Computed values

Nb3In (Pm-3n), Ta substituting for Nb, 1 in 24 by PBEsol → substitution energy 0.1 eV
La3ZnAlS7 (P63), Ca substituting for La, 1 in 12 by PBEsol → substitution energy 2.3 eV
Cu3AsSe4 (P-43m, No. 215), phosphorus substitutional on arsenic, 1 of 8 replaced by LDA (remark: doubtful: it includes the strain energy of another functional's geometry) → substitution energy 0.1 eV
Ag5Pb2O6 (P-31m), Cl substituting for O, 1 in 12 by r²SCAN (remark: doubtful: two programs disagree under PBEsol) → substitution energy 0.6 eV
Ag2BiInS4 (Pmn21, No. 31), tin substitutional on indium, 1 of 4 replaced by BEEF-vdW (remark: doubtful: it includes the strain energy of another functional's geometry) → substitution energy 0.9 eV
MgAu3Cu (C2/c, No. 15), lead substitutional on magnesium, 1 of 6 replaced by r2SCAN+rVV10 (remark: doubtful: it includes the strain energy of another functional's geometry) → substitution energy 1.8 eV
MnFeRh4Al2 (P4/mmm, No. 123), cobalt substitutional on manganese, 1 of 4 replaced by SevenNet-0 (machine-learned potential) → substitution energy 0.6 eV
MgTl2MnF6 (Fm-3m, No. 225), oxygen substitutional on fluorine, 1 of 18 replaced by r2SCAN+rVV10 → substitution energy 2.3 eV
SnSi5Ge6 (P2, No. 3), antimony substitutional on germanium (next to 3 Si and 1 Sn), 1 of 12 replaced by HSE06 (remark: doubtful: it includes the strain energy of another functional's geometry) → substitution energy 1.2 eV
SrRhPF (P4/nmm, No. 129), indium substitutional on rhodium, 1 of 8 replaced by PBEsol → substitution energy 2.6 eV
LaRuSi2 (P21/m, No. 11), yttrium substitutional on lanthanum, 1 of 8 replaced by mBEEF (remark: doubtful: it includes the strain energy of another functional's geometry) → substitution energy -0.1 eV
Y2Ga2Se (R-3m, No. 166), iodine substitutional on selenium, 1 of 7 replaced by OFR2 (remark: doubtful: it includes the strain energy of another functional's geometry) → substitution energy 1.9 eV
InGaSb2 (Pmc21, No. 26), aluminum substitutional on indium, 1 of 8 replaced by PET-OMat-S (machine-learned potential) → substitution energy 0.0 eV
MgAl2Se4 (I-4), As substituting for Se, 1 in 20 by PET-OMat-S+D3(BJ) (machine-learned potential) → substitution energy 2.2 eV
Hf3Zr4N7 (R3, No. 146), carbon substitutional on nitrogen (site 2 of 3), 1 of 14 replaced by r2SCAN+rVV10 → substitution energy 1.4 eV
palladium silicide (Fm-3m, No. 225), bismuth substitutional on silicon, 1 of 8 replaced by PBEsol → substitution energy 2.6 eV
GaSe, S substituting for Se (site 1 of 3) in a sheet, 1 in 18 by HSE06 → substitution energy 0.0 eV
AgHg2BS4 (Pmn21), Tl substituting for Hg, 1 in 8 by HSE06 (remark: doubtful: it includes the strain energy of another functional's geometry) → substitution energy 0.7 eV
B2 ruthenium aluminide (Pm-3m, No. 221), tin substitutional on ruthenium, 1 of 16 replaced by HSE06 (remark: doubtful: it includes the strain energy of another functional's geometry) → substitution energy 0.3 eV
SnSi5 (P1, No. 1), germanium substitutional on silicon (site 8 of 10), 1 of 30 replaced by PET-OMAD-S (machine-learned potential) → substitution energy 0.0 eV
CdZn5Se4Te2 (Cm, No. 8), mercury substitutional on zinc (site 5 of 5), 1 of 15 replaced by PBEsol → substitution energy 0.9 eV
dinickel boride (I4/mcm, No. 140), sodium substitutional on nickel, 1 of 16 replaced by PBEsol → substitution energy 3.1 eV
ScTiIr (P31m, No. 157), manganese substitutional on titanium, 1 of 9 replaced by HSE06 (remark: doubtful) → substitution energy 0.3 eV
BaPd5 (P6/mmm, No. 191), silver substitutional on palladium (6-fold site), 1 of 30 replaced by SevenNet-l3i5 (machine-learned potential) → substitution energy -0.1 eV